Formula, Space group, Theory, Remark, Result
ReWMo₂S₈, No. 187, GFN1-xTB (tight binding), doubtful: it relaxed to a cell whose proportions differ from the given one's by over 8%, second-order elastic constant C33 82.00 GPa; second-order elastic constant C44 5.98 GPa
wurtzite Si₀.₅Ge₀.₅, No. 186, r²SCAN, -, second-order elastic constant C33 208.0 GPa; second-order elastic constant C44 50.71 GPa; Hill-averaged Poisson ratio 0.196; calculated Vickers hardness (empirical relation) 9.652 GPa; longitudinal wave velocity of the polycrystalline aggregate 6.562 km s⁻¹; shear sound speed (polycrystalline) 4.034 km s⁻¹